Simulation summary

hydroxylated hexagonal La2O3(0001), with 10.0 OH per nm², surface O atom (bonded to 2 H and La; donating 2 H bonds to O; 0.5 Å above the adsorbate-free surface's top heavy atom) beside reacted acetylacetone (enol) (split into C5H7O2 (on La) and H (on O)), coverage 0.83 per nm² by HSE06 ΔSCF on r2SCAN+rVV10 geometries (remark: its lab check passed, but had no case like this; one of several forms of this termination; the surface is metastable, as it has a lower form; other products may be lower; a little less sure, as it converged slowly) -> O 1s core ionization energy (relative to the vacuum level of the surface with no adsorbate, calibrated using one experimental peak) 536.42 eV
hydroxylated α-Al2O3(1-102) substrate with 4.1 × 10¹⁴ terminal and 4.1 × 10¹⁴ bridging OH groups per cm², surface O atom (bonded to H and 3 Al; donating an H bond to O; 1.4 Å below the adsorbate-free surface's top heavy atom) beside reacted acetylacetone (enol) (split into C5H7O2 (on Al) and H (on O)), coverage = 0.82/nm2 by PBEsol ΔSCF on r2SCAN+rVV10 geometries (remark: other products may be lower) -> O 1s core ionization energy (relative to the vacuum level of the surface with no adsorbate, calibrated using one experimental peak) 537.11 eV, O 1s relative binding energy (substrate line set to zero) 1.24 eV
bare (110) surface of rutile TiO2, surface O atom (bonded to H and 2 Ti; level with the adsorbate-free surface's top heavy atom) beside reacted hexafluoroacetylacetone (enol) (split into C5HF6O2 (on Ti) and H (on O)), coverage = 0.87/nm2 by HSE06 ΔSCF on r2SCAN+rVV10 geometries (remark: its lab check passed, but had no case like this; other products may be lower) -> O 1s core ionization energy (relative to the vacuum level of the surface with no adsorbate, calibrated using one experimental peak) 537.38 eV, O 1s relative binding energy (substrate line set to zero) 1.24 eV
hydroxylated m-ZrO2(-111) slab with 4.5 bridge-bonded OH per nm² of surface, surface O atom (bonded to H and Zr, and to Zr of the adsorbate; 0.4 Å above the adsorbate-free surface's top heavy atom) beside intact adsorbed ZrCp(NMe2)3, coverage = 0.75/nm2 by HSE06 ΔSCF on r2SCAN+rVV10 geometries (remark: its lab check passed, but had no case like this; partly dissociated, with a bond stretched by over 18%; a bond of the surface opens) -> O 1s core ionization energy (relative to the vacuum level of the surface with no adsorbate, calibrated using one experimental peak) 535.90 eV, O 1s relative binding energy (substrate line set to zero) 1.27 eV
fluorinated monoclinic HfO2(-111) surface (18.3 F/nm²), surface O atom (bonded to 3 Hf, and to O of the adsorbate; 3.1 Å below the adsorbate-free surface's top heavy atom) beside adsorbed atomic O, coverage = 0.76/nm2 by PBEsol ΔSCF on r2SCAN+rVV10 geometries (remark: its lab check passed, but had no case like this; the surface is metastable, as it has a lower form; a bond of the surface opens; less sure, as electrons probably drifted into a level that the hole pulls down) -> O 1s core ionization energy (relative to the vacuum level of the surface with no adsorbate, calibrated using one experimental peak) 540.60 eV, O 1s relative binding energy (substrate line set to zero) 2.77 eV
α-cristobalite SiO2(101) with 4.9 single silanols per nm², surface O atom (bonded to Si, and to Ge of the adsorbate; 0.3 Å below the adsorbate-free surface's top heavy atom) beside the adsorbed product of the step O-GeCl3* + Sb(SiMe3)3 → O-GeCl2(Sb(SiMe3)2)* + SiMe3Cl (earlier: GeCl4 binds at O-H and loses Cl as HCl), coverage 0.61 per nm² by r2SCAN ΔSCF on r2SCAN+rVV10 geometries (remark: its lab check passed, but had no case like this; the product may have lower forms; less sure, as electrons probably drifted into a level that the hole pulls down) -> O 1s core ionization energy (relative to the vacuum level of the surface with no adsorbate, calibrated using one experimental peak) 537.30 eV, O 1s relative binding energy (substrate line set to zero) -0.67 eV, final-state (screening) contribution to the O 1s binding energy shift from the substrate line -0.84 eV
GaN(10-10) with coadsorbed NH2 and H, one on each first-layer Ga and N atom, respectively, O atom (in C2H3O2, which has no bond to the surface; bonded to C; accepting 2 H bonds from N; one of 2 alike) of reacted acetic acid (split into C2H3O2 (with no bond to the surface) and H (on N)), coverage = 1.01/nm2 by HSE06 ΔSCF on r2SCAN+rVV10 geometries (remark: its lab check passed, but had no case like this; other products may be lower) -> O 1s core ionization energy (relative to the vacuum level of the surface with no adsorbate, calibrated using one experimental peak) 534.90 eV
bare MgO(100), surface O atom (bonded to 5 Mg, and to Al of the adsorbate; 0.3 Å above the adsorbate-free surface's top heavy atom) beside intact adsorbed AlEt3, coverage 0.71 per nm² by r2SCAN ΔSCF on r2SCAN+rVV10 geometries (remark: its lab check passed, but had no case like this) -> O 1s core ionization energy (relative to the vacuum level of the surface with no adsorbate, calibrated using one experimental peak) 534.70 eV, O 1s relative binding energy (substrate line set to zero) 0.83 eV, initial-state contribution to the O 1s core-level shift relative to the substrate peak 1.04 eV, final-state (screening) contribution to the O 1s binding energy shift from the substrate line -0.21 eV
amorphous Si3N4 surface with F and NH densities of 4.3 and 4.3 nm⁻², respectively, O atom (in O2; bonded to O, and to N of the surface) of reacted O2 (split into O (on N) and O (on Si)), coverage = 0.86/nm2 by HSE06 ΔSCF on r2SCAN+rVV10 geometries (remark: its lab check passed, but had no case like this; one small patch, and a learned potential made the glass; the surface is metastable, as it has a lower form; other products may be lower; less sure, as electrons probably drifted into a level that the hole pulls down) -> O 1s core ionization energy (relative to the vacuum level of the surface with no adsorbate, calibrated using one experimental peak) 539.03 eV
hydroxylated wurtzite ZnO(0001) (5.6 bridging OH/nm²), surface O atom (bonded to H and Zn, and to Cl of the adsorbate; 0.6 Å above the adsorbate-free surface's top heavy atom) beside intact adsorbed Cl2, coverage = 0.92/nm2 by HSE06 ΔSCF on r2SCAN+rVV10 geometries (remark: its lab check passed, but had no case like this; the slab has an unscreened polarization field; partly dissociated, with a bond stretched by over 18%; the slab's own field lowers the top's lines by roughly 0.2 eV against the substrate's; at best metastable, as a reacted form is lower; a bond of the surface opens; less sure, as electrons probably drifted into a level that the hole pulls down) -> O 1s core ionization energy (relative to the vacuum level of the surface with no adsorbate, calibrated using one experimental peak) 535.61 eV, O 1s relative binding energy (substrate line set to zero) 2.50 eV